{"compound": "ordered Al2Zr0.5Ti0.5O5", "space_group": "Amm2, #38", "method": "r²SCAN", "bulk modulus B0 [GPa]": 187}
{"compound": "SiC(11-20)", "space_group": "P63/mmc, #194", "system": "film thickness 7.1 Å", "method": "GGA-PBEsol", "specific surface energy [J/m^2]": 3.09, "experimental value": "SiC (phase not stated): mean surface energy 2.8 J/m² (ceramic)"}
{"compound": "ScInAlN3", "space_group": "P3m1, #156", "method": "GGA-PBEsol", "remark": "without LO-TO splitting", "highest phonon wavenumber at q = 0 (without LO–TO splitting) [cm-1]": 662}
{"compound": "SrCu2Sb2(100)", "space_group": "P4/nmm, #129", "system": "film thickness 6.8 Å", "method": "r²SCAN", "vacuum work function [eV]": 4.14}